{"compound": "gaseous PdO2", "system": "name: palladium dioxide", "method": "ωB97X-D3(BJ)", "remark": "a ground state's spin is unsure", "harmonic wavenumber (mode 1 of 4 in ascending order) [cm-1]": 141, "harmonic wavenumber (mode 2 of 4 in ascending order) [cm-1]": 162, "harmonic wavenumber (mode 3 of 4 in ascending order) [cm-1]": 574, "harmonic wavenumber (mode 4 of 4 in ascending order) [cm-1]": 670}
{"compound": "the gas-phase dissociative ionization e⁻ + CH2SiMe3 → SiMe3⁺ + CH2 + 2 e⁻", "system": "parent molecule: trimethylsilylmethyl radical", "method": "CCSD(T)//ωB97X-D3(BJ)", "remark": "not checked against measurements", "thermochemical threshold energy at 0 K [eV]": 10.60}
{"compound": "bare TiN(100)", "system": "reaction [C6H6N]* + RuCp2 → C5H5* + [C6H6N]Ru(C5H5) (RuCp2 = bis(cyclopentadienyl)ruthenium) at a full inhibitor layer of aniline (bound by aniline → C6H6N* + ½ H2; 4.5 per nm²), less one molecule per cell,, 1.78 nm² cell, gas at 10 Pa", "method": "transition-state theory on rev-vdW-DF2//r²SCAN+rVV10", "remark": "not checked against measurements; from a constrained structure, not a true saddle; with estimated vibrations", "log10 of the rate constant of the reaction from the adsorbed state in s⁻¹ (250 °C)": -34.7}
{"compound": "Si(NH2)F2-NHSiH3 + H2O reaction in aqueous solution (Si–N cleavage, silicon nitride cluster model)", "system": "extra explicit H2O: 3, medium: pure water, mechanism: associative", "method": "ωB97M-V/SMD//B3LYP-D4", "remark": "this method missed its lab check; probably overstates the barrier, as another protonated group would leave first; another path, with a much lower barrier, may be taken instead; ωB97M-V's Si-N barriers are far below those from measured etch rates", "Gibbs energy barrier at 25 °C (largest rise from the reactants or any minimum reached first) [kJ/mol]": 60.3, "log10 of the Eyring rate per bond in s⁻¹ (25 °C, in pure water)": 2.2}
{"compound": "bare Mo(110)", "system": "reaction SiH3(NiPr2) → SiH3* + NiPr2* (SiH3(NiPr2) = (diisopropylamino)silane), 1.12 nm² cell, gas at 10 Pa", "method": "transition-state theory on r²SCAN+rVV10", "remark": "this method missed its lab check on sticking probabilities; with estimated vibrations", "log10 of the prefactor of the reaction from the adsorbed state in s⁻¹ (250 °C)": 12.9, "log10 of the rate constant of the reaction from the adsorbed state in s⁻¹ (250 °C)": 7.2}
{"compound": "transition state for HF + SiH(OSiH3)3 → H2 + SiF(OSiH3)3 in the gas phase", "system": "singlet path; second reactant: a molecular model of a hydride; surface modeled: silica", "method": "ωB97X-D3(BJ)", "magnitude of the imaginary frequency [cm-1]": 944, "H-Si distance (additional bond between the two reactants) [Å]": 1.79, "H-Si Mayer bond order (additional bond between the two reactants)": 0.21, "total Hirshfeld charge on the first reactant's atoms [e]": -0.07}
{"compound": "β-Ga2O3", "space_group": "C2/m", "system": "C on O's site next to interstitial Ga, charge +1, on the Ga site with 4 O at 1.84 to 1.87 Å and the O site with 3 Ga at 1.84 to 1.94 Å, atom: Ga with 1 C at 1.82 Å, 3 O at 1.87 to 1.94 Å and 1 Ga at 2.52 Å, part of the defect", "method": "PBEsol ΔSCF on r²SCAN geometries", "remark": "such values missed their lab check, which had only other elements", "core-level Ga 2p binding-energy shift (relative to the mean over Ga's sites in the perfect crystal) [eV]": 0.11}
{"compound": "cleavage of CH2CHCH* into C2H2* and CH2* on IrSi(011) terminated by Si (axis convention b < a < c)", "method": "RPBE//rev-vdW-DF2", "activation barrier from the adsorbed reactant [eV]": 1.59}
{"compound": "cobalt adatom on a free-standing trigonal-prismatic (2H) WS2 monolayer", "method": "rev-vdW-DF2", "remark": "not checked against measurements", "formation energy when neutral (from hcp Co) [eV]": 2.66}
{"compound": "gaseous Htriaz⁻", "system": "doublet, anion of: 1,3-diisopropyltriazene", "method": "ωB97X-D3(BJ)", "remark": "more diffuse functions might bind the anion more; the ion is at best metastable", "highest Hirshfeld spin population on one N atom that bears no H": 0.45, "Hirshfeld spin population on the NH group": 0.04}
{"compound": "clean Cu(111) single-crystal surface", "system": "ordered monolayer of C6H6O (R-OH → RO* + ½ H2, R = phenyl)", "method": "r²SCAN+rVV10 on rev-vdW-DF2 geometries", "remark": "not checked against measurements; a small difference, which magnifies errors", "reaction energy per added molecule (on going from 3.64 to 4.55 per nm², negative if favourable) [eV]": -0.9, "reaction energy per added molecule (on going from 4.55 to 5.21 per nm², negative if favourable) [eV]": 0.4}
{"compound": "amorphous In-Ga-Zn-O (In:Ga:Zn = 1:3:2)", "system": "O atom (bonded to 1 In, 1 Ga and 1 Zn; 3.19 Å from the defect) at an O vacancy (charge 0; the missing O was bonded to 1 In and 2 Ga; nearest metals Ga at 1.5 Å, Ga at 1.6 Å, In at 2.7 Å, Zn at 3.3 Å and In at 3.5 Å)", "method": "r2SCAN", "remark": "not checked against measurements; a learned potential made the glass; with the core hole its sign may differ", "initial-state O 1s binding-energy shift (relative to its element's mean in the defect-free film) [eV]": -0.17, "initial-state O 1s binding-energy shift (relative to the same atom without the defect) [eV]": 0.09}
{"compound": "monoclinic HfO2", "space_group": "P2_1/c, no. 14", "system": "hafnium self-interstitial, spin magnetic moments of 0 and 1 μB in charge states +4 and +3, respectively", "method": "r2SCAN", "remark": "the host also self-traps holes; such energies were too low in their lab check", "vertical emission energy if radiative (hole capture at charge +3) [eV]": 1.69, "vertical photoionization energy (hole release from charge +4) [eV]": 3.29}
{"compound": "gaseous Ti(NH2)2(NMe2)", "system": "name: diamido(dimethylamido)titanium", "method": "ωB97X-D3(BJ)", "Hirshfeld charge on the Ti atom [e]": 0.49, "Hirshfeld charge on each amido ligand [e]": -0.19, "Hirshfeld charge on the dimethylamido ligand [e]": -0.11, "Hirshfeld spin population on the Ti atom": 0.99, "Hirshfeld spin population on each amido ligand": 0.00, "Hirshfeld spin population on the dimethylamido ligand": 0.00}
{"compound": "Σ7 (321)[-111] symmetric tilt grain boundary in L12 Al3Sc", "method": "r2SCAN", "shortest Al-Al distance [Å]": 2.51, "shortest Al-Sc distance [Å]": 2.75, "shortest Sc-Sc distance [Å]": 3.16}
{"compound": "interstitial O in amorphous In-Ga oxide (In:Ga = 1:5)", "system": "at a site where it rests at charge 0 as a peroxide ion, with O bonded to Ga at 1.95 Å, Ga at 1.98 Å, and O bonded to Ga at 1.92 Å, In at 2.58 Å, Fermi level at the conduction band minimum, against ½O2", "method": "HSE06", "remark": "a learned potential made the glass; not checked against measurements, and a related check on crystals missed; one site in one model", "formation energy (charge 0) [eV]": 1.21, "formation energy (charge -2) [eV]": -1.91}
{"compound": "a-InGaZnO4 (cooling rate 3 K/ps)", "system": "In atom (with a share of the trapped electrons; neighbours O at 2.16, 2.30, 2.33 and 2.42 Å; nearest metal Zn at 2.66 Å; 3.46 Å from the defect) at interstitial H (charge -1; as a hydroxyl; nearest metals Zn at 2.3 Å, Zn at 2.6 Å, Zn at 2.6 Å, In at 2.7 Å and Zn at 2.9 Å)", "method": "r2SCAN", "remark": "such values missed their lab check, which had only other elements; a learned potential made the glass; metals trap two of the electrons, and in HSE06 such forms are almost never as stable as charge +1; includes a lasting rearrangement of the glass", "quadrupole coupling C_Q of ¹¹⁵In [MHz]": -298, "field-gradient asymmetry η": 0.27}
{"compound": "rock salt AlN with Er on 4.17% of the cation sites", "system": "stress-free, one quasi-random Al46Er2N48 cell", "method": "LDA", "remark": "the same calculation in r2SCAN+rVV10 missed its lab check", "energy relative to the wurtzite phase [meV per formula unit]": 219.3}
{"compound": "VSi2", "space_group": "P6_222, no. 180", "system": "boron incorporated on the silicon sublattice", "method": "r²SCAN + defect scattering theory", "remark": "not checked against measurements; only the initial slope, as a whole at.% may add far less", "residual resistivity in the dilute limit (averaged over directions) [μΩ cm per at.%]": 9.11, "residual resistivity in the dilute limit (along a) [μΩ cm per at.%]": 11.6, "residual resistivity in the dilute limit (along c) [μΩ cm per at.%]": 4.22}
{"compound": "reaction Al(C2H5)3Cl* + RuCl(CO)3* → Al(C2H5)2Cl* + Ru(C2H5)Cl(CO)3* on the Al-terminated RuAl(100) surface", "method": "rev-vdW-DF2", "remark": "this method missed its lab check; a pose with a barely broken bond is lower; the barrier may be too low, as DFT didn't follow the whole path; the barrier may be far too high, as the path may not begin at the reactant's lowest pose; an earlier saddle may be higher", "activation barrier from the separately adsorbed reactants [eV]": 2.29}
{"compound": "one Co atom on a freestanding ML h-BN membrane with a single B-site vacancy (V_B)", "system": "at the saddle point for penetration through the sheet", "method": "r²SCAN+rVV10", "distance from the sheet's mid-plane [Å]": 0.00, "Bader charge of Co [e]": 1.17, "Hirshfeld moment of Co [μB]": 1.64, "net spin moment [μB]": 2, "shortest Co-N distance [Å]": 1.75, "deformation energy of the sheet [eV]": 0.65}
{"compound": "Si(100)-(2×1) passivated with one H per dimer atom, in which 1.7 H/nm² have been swapped for F", "system": "reaction H(surface) + HF(g) → F(surface) + H2(g), 1.18 nm² slab cell", "method": "RPBE//r²SCAN+rVV10", "remark": "r2SCAN+rVV10 missed its lab check on metals", "mean reaction energy (from zero up to this coverage) [eV]": -0.85, "mean reaction energy (from 0.8 per nm² up to this coverage) [eV]": -0.85}
{"compound": "sublimation Au2(C10H17N2)2(s) → Au2(C10H17N2)2(g) (C10H17N2 has SMILES CC1(C)CC2CC(C)(C)[N-]C2=N1)", "system": "molecular lattice, primitive orthorhombic, sp. gr. Pbca, Z = 4", "method": "PBE0-D4//rev-vdW-DF2", "remark": "the same calculation in rev-vdW-DF2 missed its lab check on differences between like compounds", "static sublimation energy (no vibrations) [kJ/mol]": 146.0, "sublimation enthalpy at 298 K (estimated as the static energy minus 2RT) [kJ/mol]": 141.0, "D4 dispersion part of the static sublimation energy [kJ/mol]": 155.3}
{"compound": "gas-phase DEA channel TiO(OH)2 + e⁻ → TiO(OH) + OH⁻", "method": "B2GP-PLYP-D3(BJ)//ωB97X-D3(BJ)", "remark": "not checked against measurements", "thermochemical threshold energy at 0 K [eV]": 3.68}